Relaxed structures from a DFT study of the reaction AsH* → As* + H* (decomposition of an adsorbed fragment; the group's H moves to a surface Si atom that is two bonds from its site) bridging the two atoms of one dimer (Si and Si) on otherwise clean Si0.5Ge0.5(001)-2×1, strained to the lattice of Si (−2.0%)

They can include metastable forms and reference structures, such as a clean host or a free molecule. Learned potentials proposed many of the starting structures, and made any amorphous part.

A slab (AsGe55H33Si57), relaxed in r2SCAN+rVV10 with the first 64 atoms held:
146
Lattice="15.3748 0 0 0 15.3748 0 0 0 25" pbc="T T F"
H 1.922 0.803 6.033
H 5.766 0.766 6
H 9.609 0.803 6.033
H 13.453 0.766 6
H 1.922 3.04 6.033
H 9.609 3.04 6.033
H 5.766 3.078 6
H 13.453 3.078 6
H 1.922 4.647 6.033
H 5.766 4.647 6.033
H 9.609 4.61 6
H 13.453 4.61 6
H 1.922 6.884 6.033
H 5.766 6.884 6.033
H 9.609 6.921 6
H 13.453 6.921 6
H 1.922 8.453 6
H 5.766 8.453 6
H 9.609 8.453 6
H 13.453 8.491 6.033
H 13.453 10.728 6.033
H 1.922 10.765 6
H 5.766 10.765 6
H 9.609 10.765 6
H 1.922 12.335 6.033
H 5.766 12.335 6.033
H 9.609 12.297 6
H 13.453 12.335 6.033
H 1.922 14.571 6.033
H 5.766 14.571 6.033
H 9.609 14.609 6
H 13.453 14.571 6.033
Si 1.922 1.922 7.018
Ge 5.766 1.922 7.018
Si 9.609 1.922 7.018
Ge 13.453 1.922 7.018
Si 1.922 5.766 7.018
Si 5.766 5.766 7.018
Ge 9.609 5.766 7.018
Ge 13.453 5.766 7.018
Ge 1.922 9.609 7.018
Ge 5.766 9.609 7.018
Ge 9.609 9.609 7.018
Si 13.453 9.609 7.018
Si 1.922 13.453 7.018
Si 5.766 13.453 7.018
Ge 9.609 13.453 7.018
Si 13.453 13.453 7.018
Si 0 1.922 8.424
Ge 3.844 1.922 8.424
Si 7.687 1.922 8.424
Ge 11.531 1.922 8.424
Ge 0 5.766 8.424
Si 3.844 5.766 8.424
Ge 7.687 5.766 8.424
Ge 11.531 5.766 8.424
Ge 0 9.609 8.424
Si 3.844 9.609 8.424
Si 7.687 9.609 8.424
Si 11.531 9.609 8.424
Ge 0 13.453 8.424
Ge 3.844 13.453 8.424
Si 7.687 13.453 8.424
Si 11.531 13.453 8.424
Si 7.691 0.002 9.777
Si 15.344 0.029 9.806
Ge 7.623 3.817 9.836
Si 11.565 3.837 9.821
Ge 15.292 3.813 9.837
Si 3.85 3.87 9.786
Si 0.017 7.688 9.822
Ge 3.891 7.69 9.821
Ge 3.843 11.502 9.837
Si 7.667 11.531 9.784
Si 11.527 11.533 9.77
Si 15.339 11.534 9.818
Ge 3.871 0 9.867
Ge 7.712 7.712 9.857
Ge 11.569 7.716 9.856
Ge 11.578 15.343 9.864
Si 1.885 0.034 11.122
Ge 1.923 3.816 11.143
Ge 9.621 3.787 11.148
Si 1.932 7.722 11.128
Si 1.869 11.513 11.132
Si 9.6 11.526 11.087
Si 9.581 15.352 11.138
Si 9.646 7.708 11.217
Si 13.509 0.002 11.304
Si 13.398 3.812 11.296
Ge 5.685 3.855 11.322
Ge 13.526 7.707 11.319
Ge 5.784 11.523 11.308
Ge 13.42 11.55 11.263
Ge 5.834 15.371 11.311
Ge 5.799 7.706 11.364
Si 9.568 13.43 12.447
Si 1.921 1.888 12.509
Si 9.582 1.856 12.512
Ge 1.924 5.799 12.518
Si 1.909 9.618 12.474
Si 9.573 9.655 12.487
Ge 1.893 13.471 12.479
Ge 9.595 5.737 12.551
Si 13.43 1.915 12.69
Si 13.515 9.644 12.727
Si 13.48 13.473 12.714
Ge 5.706 1.92 12.801
Ge 13.523 5.724 12.764
Ge 5.786 5.765 12.841
Ge 5.771 13.448 12.814
Ge 5.779 9.636 12.859
Ge 11.442 1.838 14.034
Ge 0.042 2.043 14.027
Si 3.68 9.517 14.047
Ge 11.485 9.629 13.994
Si 0.11 9.709 14.013
Si 0.044 13.28 14.045
Ge 11.442 13.644 13.985
Si 3.673 1.786 14.071
Ge 7.763 2.005 14.127
Si 0.122 5.633 14.126
Si 7.853 9.75 14.089
Si 7.826 13.32 14.057
Si 3.717 13.619 14.079
Ge 7.809 5.657 14.205
Ge 11.517 5.776 14.153
Ge 3.757 5.948 14.182
Si 0.961 7.69 14.804
Ge 2.802 11.572 14.844
Si 8.697 15.333 14.819
Ge 2.815 3.846 14.914
Si 10.501 3.815 14.9
Ge 10.494 11.625 14.892
Ge 0.91 15.32 14.899
Si 8.389 7.749 15.174
Si 10.732 7.74 15.183
Si 0.505 11.495 15.536
Si 0.516 3.831 15.612
Si 3.157 7.803 15.607
Si 8.214 11.551 15.604
Ge 3.287 0.009 15.717
Ge 10.974 0.019 15.7
Ge 8.255 3.795 15.831
As 9.588 7.725 17.277
H 9.582 9.253 17.308

A slab (AsGe55H33Si57), relaxed in r2SCAN+rVV10 with the first 64 atoms held:
146
Lattice="15.3748 0 0 0 15.3748 0 0 0 25" pbc="T T F"
H 1.922 0.803 6.033
H 5.766 0.766 6
H 9.609 0.803 6.033
H 13.453 0.766 6
H 1.922 3.04 6.033
H 9.609 3.04 6.033
H 5.766 3.078 6
H 13.453 3.078 6
H 1.922 4.647 6.033
H 5.766 4.647 6.033
H 9.609 4.61 6
H 13.453 4.61 6
H 1.922 6.884 6.033
H 5.766 6.884 6.033
H 9.609 6.921 6
H 13.453 6.921 6
H 1.922 8.453 6
H 5.766 8.453 6
H 9.609 8.453 6
H 13.453 8.491 6.033
H 13.453 10.728 6.033
H 1.922 10.765 6
H 5.766 10.765 6
H 9.609 10.765 6
H 1.922 12.335 6.033
H 5.766 12.335 6.033
H 9.609 12.297 6
H 13.453 12.335 6.033
H 1.922 14.571 6.033
H 5.766 14.571 6.033
H 9.609 14.609 6
H 13.453 14.571 6.033
Si 1.922 1.922 7.018
Ge 5.766 1.922 7.018
Si 9.609 1.922 7.018
Ge 13.453 1.922 7.018
Si 1.922 5.766 7.018
Si 5.766 5.766 7.018
Ge 9.609 5.766 7.018
Ge 13.453 5.766 7.018
Ge 1.922 9.609 7.018
Ge 5.766 9.609 7.018
Ge 9.609 9.609 7.018
Si 13.453 9.609 7.018
Si 1.922 13.453 7.018
Si 5.766 13.453 7.018
Ge 9.609 13.453 7.018
Si 13.453 13.453 7.018
Si 0 1.922 8.424
Ge 3.844 1.922 8.424
Si 7.687 1.922 8.424
Ge 11.531 1.922 8.424
Ge 0 5.766 8.424
Si 3.844 5.766 8.424
Ge 7.687 5.766 8.424
Ge 11.531 5.766 8.424
Ge 0 9.609 8.424
Si 3.844 9.609 8.424
Si 7.687 9.609 8.424
Si 11.531 9.609 8.424
Ge 0 13.453 8.424
Ge 3.844 13.453 8.424
Si 7.687 13.453 8.424
Si 11.531 13.453 8.424
Si 7.669 0 9.791
Si 15.321 0.029 9.813
Ge 7.671 3.813 9.827
Si 11.606 3.843 9.825
Ge 15.333 3.814 9.842
Si 3.892 3.867 9.786
Ge 3.828 7.688 9.821
Si 15.339 7.687 9.828
Ge 3.877 11.504 9.833
Si 7.698 11.529 9.765
Si 11.562 11.532 9.775
Si 15.368 11.533 9.814
Ge 3.834 -0.001 9.873
Ge 7.672 7.715 9.855
Ge 11.531 7.719 9.854
Ge 11.548 15.343 9.86
Si 1.85 0.029 11.147
Ge 1.979 3.815 11.144
Ge 9.664 3.797 11.148
Si 1.867 7.716 11.143
Si 1.907 11.512 11.119
Si 9.621 11.524 11.07
Si 9.597 7.724 11.211
Si 9.56 15.348 11.154
Si 13.468 0.007 11.299
Ge 5.748 3.838 11.31
Si 13.447 3.829 11.306
Ge 5.739 7.7 11.342
Ge 13.468 7.714 11.332
Ge 5.838 11.529 11.287
Ge 13.471 11.546 11.27
Ge 5.79 15.368 11.318
Si 9.595 13.407 12.446
Si 1.925 1.897 12.524
Si 9.606 1.868 12.512
Ge 1.917 5.788 12.537
Ge 9.661 5.757 12.537
Si 1.905 9.629 12.468
Si 9.641 9.669 12.484
Ge 1.909 13.448 12.493
Si 13.445 1.922 12.684
Si 13.501 13.482 12.702
Ge 5.722 1.92 12.814
Ge 13.484 5.735 12.788
Ge 5.744 5.759 12.809
Ge 5.747 9.633 12.816
Si 13.485 9.651 12.75
Ge 5.794 13.434 12.812
Ge 0.043 1.868 14.041
Si 0.101 9.547 14.003
Si 3.671 9.708 14.038
Si 7.825 9.663 14.03
Ge 11.466 9.748 14.043
Ge 11.472 13.323 13.974
Ge 7.798 1.773 14.109
Si 3.689 1.999 14.083
Ge 11.477 2.063 14.057
Ge 7.782 5.803 14.15
Si 0.093 5.911 14.122
Si 3.746 13.276 14.079
Si 7.85 13.548 14.06
Si 0.05 13.57 14.07
Ge 3.756 5.635 14.222
Ge 11.468 5.663 14.164
Si 2.796 7.699 14.817
Si 0.95 11.564 14.78
Si 0.954 3.893 14.851
Si 8.79 11.596 14.852
Ge 2.856 15.311 14.882
Ge 10.55 15.364 14.857
Ge 8.794 3.793 15.013
Si 10.892 7.732 15.159
Si 8.546 7.783 15.182
Si 0.571 7.766 15.522
Si 8.268 15.299 15.607
Si 11.099 3.82 15.689
Ge 3.221 11.49 15.666
Ge 11.067 11.566 15.72
Ge 0.476 15.372 15.69
Ge 3.212 3.741 15.756
As 9.721 7.73 17.267
H 9.753 9.257 17.314

A slab (AsGe55H33Si57), relaxed in r2SCAN+rVV10 with the first 64 atoms held:
146
Lattice="15.3748 0 0 0 15.3748 0 0 0 25" pbc="T T F"
H 1.922 0.803 6.033
H 5.766 0.766 6
H 9.609 0.803 6.033
H 13.453 0.766 6
H 1.922 3.04 6.033
H 9.609 3.04 6.033
H 5.766 3.078 6
H 13.453 3.078 6
H 1.922 4.647 6.033
H 5.766 4.647 6.033
H 9.609 4.61 6
H 13.453 4.61 6
H 1.922 6.884 6.033
H 5.766 6.884 6.033
H 9.609 6.921 6
H 13.453 6.921 6
H 1.922 8.453 6
H 5.766 8.453 6
H 9.609 8.453 6
H 13.453 8.491 6.033
H 13.453 10.728 6.033
H 1.922 10.765 6
H 5.766 10.765 6
H 9.609 10.765 6
H 1.922 12.335 6.033
H 5.766 12.335 6.033
H 9.609 12.297 6
H 13.453 12.335 6.033
H 1.922 14.571 6.033
H 5.766 14.571 6.033
H 9.609 14.609 6
H 13.453 14.571 6.033
Si 1.922 1.922 7.018
Ge 5.766 1.922 7.018
Si 9.609 1.922 7.018
Ge 13.453 1.922 7.018
Si 1.922 5.766 7.018
Si 5.766 5.766 7.018
Ge 9.609 5.766 7.018
Ge 13.453 5.766 7.018
Ge 1.922 9.609 7.018
Ge 5.766 9.609 7.018
Ge 9.609 9.609 7.018
Si 13.453 9.609 7.018
Si 1.922 13.453 7.018
Si 5.766 13.453 7.018
Ge 9.609 13.453 7.018
Si 13.453 13.453 7.018
Si 0 1.922 8.424
Ge 3.844 1.922 8.424
Si 7.687 1.922 8.424
Ge 11.531 1.922 8.424
Ge 0 5.766 8.424
Si 3.844 5.766 8.424
Ge 7.687 5.766 8.424
Ge 11.531 5.766 8.424
Ge 0 9.609 8.424
Si 3.844 9.609 8.424
Si 7.687 9.609 8.424
Si 11.531 9.609 8.424
Ge 0 13.453 8.424
Ge 3.844 13.453 8.424
Si 7.687 13.453 8.424
Si 11.531 13.453 8.424
Si 7.686 0.001 9.784
Si 15.335 0.028 9.812
Ge 7.649 3.814 9.837
Si 11.587 3.841 9.822
Ge 15.304 3.813 9.835
Si 3.861 3.869 9.792
Ge 3.864 7.69 9.809
Ge 7.7 7.717 9.847
Si 15.366 7.687 9.831
Ge 3.85 11.505 9.842
Si 7.677 11.53 9.776
Si 11.543 11.531 9.769
Si 15.351 11.532 9.813
Ge 3.862 0.001 9.863
Ge 11.558 7.717 9.863
Ge 11.565 15.341 9.87
Si 1.88 0.034 11.123
Ge 1.932 3.818 11.146
Ge 9.649 3.796 11.15
Si 1.913 7.722 11.125
Si 1.875 11.515 11.135
Si 9.607 11.523 11.072
Si 9.618 7.722 11.212
Si 9.571 15.346 11.157
Ge 5.818 0.002 11.308
Ge 5.713 3.844 11.322
Si 13.421 3.819 11.301
Ge 5.776 7.708 11.328
Ge 13.506 7.704 11.349
Ge 5.805 11.538 11.305
Ge 13.444 11.534 11.258
Si 13.495 15.369 11.313
Si 9.588 13.405 12.449
Si 1.929 1.888 12.509
Si 9.603 1.867 12.515
Ge 1.922 5.804 12.52
Ge 9.666 5.756 12.54
Si 1.908 9.616 12.472
Si 9.646 9.667 12.485
Ge 1.904 13.473 12.484
Si 13.441 1.913 12.689
Si 13.494 13.458 12.705
Ge 5.716 1.921 12.817
Ge 13.497 5.713 12.796
Ge 5.757 5.778 12.808
Ge 5.75 9.63 12.822
Si 13.488 9.649 12.753
Ge 5.781 13.456 12.819
Ge 0.051 2.04 14.026
Si 3.675 9.512 14.048
Si 0.107 9.704 14.005
Si 7.831 9.663 14.028
Ge 11.469 9.748 14.046
Si 0.052 13.272 14.046
Ge 11.465 13.312 13.976
Si 3.679 1.781 14.073
Ge 7.793 1.773 14.111
Ge 11.474 2.062 14.062
Si 0.118 5.63 14.126
Si 3.729 13.626 14.085
Si 7.84 13.556 14.063
Ge 11.475 5.656 14.167
Ge 7.788 5.81 14.154
Ge 3.752 5.951 14.183
Si 0.96 7.686 14.803
Ge 2.821 11.575 14.846
Ge 2.825 3.842 14.914
Si 8.777 11.602 14.855
Ge 0.909 15.314 14.902
Ge 10.554 15.359 14.857
Ge 8.786 3.793 15.018
Si 10.908 7.728 15.161
Si 8.564 7.786 15.183
Si 0.524 11.484 15.529
Si 0.529 3.83 15.609
Si 3.159 7.802 15.615
Si 8.273 15.302 15.609
Ge 3.287 0.01 15.724
Si 11.091 3.817 15.693
Ge 11.054 11.562 15.725
As 9.731 7.732 17.269
H 9.77 9.259 17.312

A slab (AsGe55H33Si57), relaxed in r2SCAN+rVV10 with the first 64 atoms held:
146
Lattice="15.3748 0 0 0 15.3748 0 0 0 25" pbc="T T F"
H 1.922 0.803 6.033
H 5.766 0.766 6
H 9.609 0.803 6.033
H 13.453 0.766 6
H 1.922 3.04 6.033
H 9.609 3.04 6.033
H 5.766 3.078 6
H 13.453 3.078 6
H 1.922 4.647 6.033
H 5.766 4.647 6.033
H 9.609 4.61 6
H 13.453 4.61 6
H 1.922 6.884 6.033
H 5.766 6.884 6.033
H 9.609 6.921 6
H 13.453 6.921 6
H 1.922 8.453 6
H 5.766 8.453 6
H 9.609 8.453 6
H 13.453 8.491 6.033
H 13.453 10.728 6.033
H 1.922 10.765 6
H 5.766 10.765 6
H 9.609 10.765 6
H 1.922 12.335 6.033
H 5.766 12.335 6.033
H 9.609 12.297 6
H 13.453 12.335 6.033
H 1.922 14.571 6.033
H 5.766 14.571 6.033
H 9.609 14.609 6
H 13.453 14.571 6.033
Si 1.922 1.922 7.018
Ge 5.766 1.922 7.018
Si 9.609 1.922 7.018
Ge 13.453 1.922 7.018
Si 1.922 5.766 7.018
Si 5.766 5.766 7.018
Ge 9.609 5.766 7.018
Ge 13.453 5.766 7.018
Ge 1.922 9.609 7.018
Ge 5.766 9.609 7.018
Ge 9.609 9.609 7.018
Si 13.453 9.609 7.018
Si 1.922 13.453 7.018
Si 5.766 13.453 7.018
Ge 9.609 13.453 7.018
Si 13.453 13.453 7.018
Si 0 1.922 8.424
Ge 3.844 1.922 8.424
Si 7.687 1.922 8.424
Ge 11.531 1.922 8.424
Ge 0 5.766 8.424
Si 3.844 5.766 8.424
Ge 7.687 5.766 8.424
Ge 11.531 5.766 8.424
Ge 0 9.609 8.424
Si 3.844 9.609 8.424
Si 7.687 9.609 8.424
Si 11.531 9.609 8.424
Ge 0 13.453 8.424
Ge 3.844 13.453 8.424
Si 7.687 13.453 8.424
Si 11.531 13.453 8.424
Si 7.674 0.001 9.782
Si 15.322 0.027 9.81
Ge 7.654 3.815 9.83
Si 11.588 3.839 9.826
Ge 15.327 3.815 9.844
Si 3.887 3.868 9.785
Ge 3.848 7.687 9.828
Si 15.354 7.689 9.823
Ge 3.863 11.503 9.827
Si 7.695 11.529 9.765
Si 11.555 11.534 9.778
Si 15.354 11.535 9.819
Ge 3.832 -0.001 9.874
Ge 7.688 7.711 9.865
Ge 11.541 7.721 9.851
Ge 11.557 15.343 9.858
Si 1.848 0.027 11.149
Ge 1.975 3.815 11.144
Si 1.88 7.716 11.139
Si 1.897 11.511 11.118
Si 9.615 11.526 11.079
Si 9.564 15.352 11.141
Ge 9.643 3.787 11.152
Si 9.622 7.715 11.224
Ge 5.799 0.002 11.306
Si 13.478 0.003 11.299
Ge 5.731 3.848 11.317
Si 13.431 3.821 11.299
Ge 13.482 7.731 11.317
Ge 5.824 11.513 11.271
Ge 13.455 11.561 11.286
Ge 5.759 7.684 11.362
Si 9.645 13.424 12.439
Si 1.923 1.897 12.523
Si 9.597 1.856 12.52
Ge 1.926 5.79 12.536
Si 1.906 9.627 12.464
Si 9.641 9.668 12.496
Ge 1.898 13.444 12.496
Ge 9.602 5.74 12.552
Si 13.439 1.922 12.679
Ge 13.516 5.744 12.75
Si 13.465 13.493 12.731
Ge 5.724 1.915 12.807
Ge 5.784 5.75 12.849
Ge 5.751 9.634 12.818
Si 13.485 9.654 12.752
Ge 5.756 13.43 12.771
Ge 11.465 1.828 14.038
Ge 0.038 1.871 14.034
Si 0.104 9.554 13.999
Si 7.824 9.646 14.048
Si 3.671 9.701 14.034
Si 7.816 13.438 14.003
Ge 11.431 13.487 14.026
Si 3.691 1.996 14.078
Ge 7.78 2.012 14.14
Ge 11.524 5.788 14.147
Si 0.101 5.923 14.12
Ge 11.469 9.769 14.053
Si 3.736 13.271 14.081
Si 0.034 13.579 14.071
Ge 3.767 5.631 14.223
Ge 7.82 5.654 14.206
Si 0.95 3.896 14.843
Si 2.8 7.691 14.818
Si 0.945 11.576 14.778
Si 8.794 15.372 14.826
Si 10.532 3.814 14.897
Si 8.863 11.56 14.853
Ge 2.857 15.311 14.882
Si 8.458 7.725 15.189
Si 10.807 7.779 15.166
Si 0.572 7.776 15.523
Ge 0.476 0.004 15.687
Ge 3.218 11.482 15.665
Ge 11.12 11.624 15.695
Ge 11.055 15.339 15.677
Ge 3.205 3.74 15.75
Ge 8.285 3.802 15.832
As 9.667 7.723 17.273
H 9.688 9.25 17.315

A slab (AsGe55H33Si57), relaxed in r2SCAN+rVV10 with the first 64 atoms held:
146
Lattice="15.3748 0 0 0 15.3748 0 0 0 25" pbc="T T F"
H 1.922 0.803 6.033
H 5.766 0.766 6
H 9.609 0.803 6.033
H 13.453 0.766 6
H 1.922 3.04 6.033
H 9.609 3.04 6.033
H 5.766 3.078 6
H 13.453 3.078 6
H 1.922 4.647 6.033
H 5.766 4.647 6.033
H 9.609 4.61 6
H 13.453 4.61 6
H 1.922 6.884 6.033
H 5.766 6.884 6.033
H 9.609 6.921 6
H 13.453 6.921 6
H 1.922 8.453 6
H 5.766 8.453 6
H 9.609 8.453 6
H 13.453 8.491 6.033
H 13.453 10.728 6.033
H 1.922 10.765 6
H 5.766 10.765 6
H 9.609 10.765 6
H 1.922 12.335 6.033
H 5.766 12.335 6.033
H 9.609 12.297 6
H 13.453 12.335 6.033
H 1.922 14.571 6.033
H 5.766 14.571 6.033
H 9.609 14.609 6
H 13.453 14.571 6.033
Si 1.922 1.922 7.018
Ge 5.766 1.922 7.018
Si 9.609 1.922 7.018
Ge 13.453 1.922 7.018
Si 1.922 5.766 7.018
Si 5.766 5.766 7.018
Ge 9.609 5.766 7.018
Ge 13.453 5.766 7.018
Ge 1.922 9.609 7.018
Ge 5.766 9.609 7.018
Ge 9.609 9.609 7.018
Si 13.453 9.609 7.018
Si 1.922 13.453 7.018
Si 5.766 13.453 7.018
Ge 9.609 13.453 7.018
Si 13.453 13.453 7.018
Si 0 1.922 8.424
Ge 3.844 1.922 8.424
Si 7.687 1.922 8.424
Ge 11.531 1.922 8.424
Ge 0 5.766 8.424
Si 3.844 5.766 8.424
Ge 7.687 5.766 8.424
Ge 11.531 5.766 8.424
Ge 0 9.609 8.424
Si 3.844 9.609 8.424
Si 7.687 9.609 8.424
Si 11.531 9.609 8.424
Ge 0 13.453 8.424
Ge 3.844 13.453 8.424
Si 7.687 13.453 8.424
Si 11.531 13.453 8.424
Si 7.675 0 9.784
Si 15.329 0.029 9.808
Ge 7.647 3.816 9.827
Si 11.584 3.84 9.825
Ge 15.322 3.816 9.846
Si 3.879 3.868 9.781
Ge 3.857 7.688 9.831
Ge 11.542 7.718 9.846
Si 15.362 7.687 9.818
Ge 3.868 11.503 9.829
Si 7.689 11.53 9.773
Si 11.546 11.534 9.777
Si 15.358 11.536 9.821
Ge 7.686 7.71 9.864
Ge 11.561 15.345 9.855
Ge 3.843 15.372 9.877
Si 1.854 0.029 11.147
Ge 1.97 3.816 11.145
Ge 9.637 3.788 11.148
Si 1.886 7.717 11.137
Si 1.901 11.513 11.121
Si 9.614 11.527 11.086
Si 9.571 15.353 11.138
Si 9.626 7.709 11.216
Si 13.483 0.013 11.292
Ge 5.72 3.847 11.308
Si 13.423 3.823 11.302
Ge 13.488 7.718 11.303
Ge 5.817 11.513 11.287
Ge 13.447 11.561 11.276
Ge 5.806 15.362 11.319
Ge 5.763 7.696 11.375
Si 9.575 13.431 12.446
Si 1.917 1.896 12.523
Si 9.585 1.857 12.512
Ge 1.92 5.793 12.534
Si 1.908 9.627 12.465
Si 9.57 9.656 12.486
Ge 1.901 13.449 12.497
Ge 9.589 5.738 12.551
Si 13.433 1.924 12.684
Si 13.511 9.645 12.725
Si 13.487 13.496 12.713
Ge 5.713 1.917 12.797
Ge 5.774 5.745 12.839
Ge 13.509 5.746 12.758
Ge 5.776 9.637 12.848
Ge 5.784 13.425 12.804
Ge 11.448 1.842 14.03
Ge 0.034 1.87 14.036
Si 0.109 9.547 14.002
Ge 11.481 9.631 13.992
Si 3.677 9.7 14.03
Ge 11.448 13.652 13.986
Si 3.685 1.994 14.076
Ge 7.765 2.009 14.125
Si 0.099 5.921 14.122
Si 7.846 9.752 14.083
Si 3.742 13.267 14.081
Si 7.834 13.314 14.053
Si 0.04 13.58 14.075
Ge 3.761 5.63 14.22
Ge 7.801 5.652 14.201
Ge 11.509 5.788 14.152
Si 0.946 3.894 14.846
Si 2.799 7.692 14.814
Si 0.941 11.573 14.779
Si 8.694 15.334 14.814
Si 10.509 3.819 14.898
Ge 10.499 11.631 14.893
Ge 2.859 15.305 14.881
Si 8.369 7.748 15.17
Si 10.712 7.747 15.181
Si 0.571 7.771 15.53
Si 8.215 11.549 15.601
Ge 0.477 0.006 15.69
Ge 10.97 0.026 15.697
Ge 3.201 3.738 15.748
Ge 3.21 11.478 15.661
Ge 8.262 3.796 15.829
As 9.569 7.728 17.274
H 9.558 9.256 17.307

A slab (AsGe55H33Si57), relaxed in r2SCAN+rVV10 with the first 64 atoms held:
146
Lattice="15.3748 0 0 0 15.3748 0 0 0 25" pbc="T T F"
H 1.922 0.803 6.033
H 5.766 0.766 6
H 9.609 0.803 6.033
H 13.453 0.766 6
H 1.922 3.04 6.033
H 9.609 3.04 6.033
H 5.766 3.078 6
H 13.453 3.078 6
H 1.922 4.647 6.033
H 5.766 4.647 6.033
H 9.609 4.61 6
H 13.453 4.61 6
H 1.922 6.884 6.033
H 5.766 6.884 6.033
H 9.609 6.921 6
H 13.453 6.921 6
H 1.922 8.453 6
H 5.766 8.453 6
H 9.609 8.453 6
H 13.453 8.491 6.033
H 13.453 10.728 6.033
H 1.922 10.765 6
H 5.766 10.765 6
H 9.609 10.765 6
H 1.922 12.335 6.033
H 5.766 12.335 6.033
H 9.609 12.297 6
H 13.453 12.335 6.033
H 1.922 14.571 6.033
H 5.766 14.571 6.033
H 9.609 14.609 6
H 13.453 14.571 6.033
Si 1.922 1.922 7.018
Ge 5.766 1.922 7.018
Si 9.609 1.922 7.018
Ge 13.453 1.922 7.018
Si 1.922 5.766 7.018
Si 5.766 5.766 7.018
Ge 9.609 5.766 7.018
Ge 13.453 5.766 7.018
Ge 1.922 9.609 7.018
Ge 5.766 9.609 7.018
Ge 9.609 9.609 7.018
Si 13.453 9.609 7.018
Si 1.922 13.453 7.018
Si 5.766 13.453 7.018
Ge 9.609 13.453 7.018
Si 13.453 13.453 7.018
Si 0 1.922 8.424
Ge 3.844 1.922 8.424
Si 7.687 1.922 8.424
Ge 11.531 1.922 8.424
Ge 0 5.766 8.424
Si 3.844 5.766 8.424
Ge 7.687 5.766 8.424
Ge 11.531 5.766 8.424
Ge 0 9.609 8.424
Si 3.844 9.609 8.424
Si 7.687 9.609 8.424
Si 11.531 9.609 8.424
Ge 0 13.453 8.424
Ge 3.844 13.453 8.424
Si 7.687 13.453 8.424
Si 11.531 13.453 8.424
Si 7.683 0.001 9.793
Si 15.319 0.026 9.813
Ge 7.664 3.826 9.849
Ge 15.333 3.809 9.834
Si 3.877 3.862 9.773
Si 11.582 3.855 9.846
Ge 3.849 7.688 9.821
Ge 11.553 7.717 9.84
Si 15.365 7.689 9.814
Ge 3.868 11.5 9.832
Si 7.684 11.529 9.762
Si 11.557 11.535 9.775
Si 15.353 11.534 9.822
Ge 7.683 7.71 9.859
Ge 11.557 15.344 9.862
Ge 3.836 15.372 9.875
Si 1.848 0.023 11.147
Ge 1.974 3.807 11.142
Si 1.886 7.72 11.136
Si 1.899 11.511 11.119
Si 9.609 11.568 11.056
Ge 9.642 3.818 11.222
Si 9.63 7.754 11.197
Si 9.575 15.36 11.16
Ge 5.715 3.807 11.296
Si 13.443 3.791 11.286
Ge 13.495 7.727 11.296
Ge 5.823 11.507 11.285
Ge 13.453 11.556 11.289
Ge 5.801 15.348 11.309
Si 13.476 15.359 11.305
Ge 5.754 7.688 11.353
Si 9.621 9.701 12.442
Si 1.924 1.891 12.524
Ge 1.931 5.789 12.518
Si 1.904 9.627 12.469
Ge 1.895 13.444 12.499
Si 9.626 13.431 12.46
Si 9.604 1.862 12.557
Ge 9.622 5.862 12.633
Si 13.437 1.901 12.685
Ge 13.565 5.724 12.692
Si 13.47 9.633 12.743
Si 13.438 13.481 12.748
Ge 5.724 1.889 12.803
Ge 5.731 5.721 12.786
Ge 5.77 9.615 12.834
Ge 5.784 13.417 12.799
Ge 0.036 1.844 14.04
Si 0.091 9.537 13.996
Si 3.678 9.699 14.036
Si 7.881 9.707 14.01
Ge 11.426 9.808 14.004
Si 7.847 13.332 14.021
Ge 11.41 13.383 14.045
Ge 11.483 1.784 14.078
Si 3.692 1.981 14.075
Ge 7.773 1.964 14.141
Ge 11.627 5.752 14.137
Si 0.118 5.898 14.098
Si 3.742 13.26 14.075
Si 0.025 13.558 14.065
Ge 3.757 5.62 14.211
Ge 7.715 5.613 14.187
Si 0.953 3.868 14.835
Si 2.8 7.688 14.804
Si 0.933 11.558 14.779
Si 8.753 15.305 14.834
Si 10.559 3.792 14.889
Ge 2.858 15.294 14.881
Si 8.305 7.699 15.138
Si 10.913 7.762 15.132
Si 8.557 11.523 15.337
Si 0.57 7.752 15.508
Ge 3.21 3.729 15.743
Ge 3.208 11.478 15.663
Ge 11.038 11.564 15.745
Ge 11.02 15.274 15.668
Ge 0.477 15.352 15.688
Ge 8.303 3.778 15.797
H 7.76 11.517 16.602
As 9.64 7.111 16.894
